| formula | space group | system | functional | result |
|---|---|---|---|---|
| Zr2N2Te | P63/mmc | +2% biaxial strain in the (0001) plane | hybrid DFT (HSE06) | calculated electronic band gap 0.00 eV |
| trigonal dizirconium carbide (Zr₂C) | P3̄m1, no. 164 | - | DFT (r2SCAN) | density of states within about 0.2 eV of the Fermi energy 0.606 states/eV per atom; mean carrier speed at the Fermi energy 3.271 10⁵ m/s |
| Al5P2As2Sb | R3m | - | DFT (PBEsol) | compression modulus 72 GPa |
| tetragonal CuAg₂W | I4/mmm, no. 139 | - | DFT (PBEsol) | volume per atom 15.0 Å³/atom |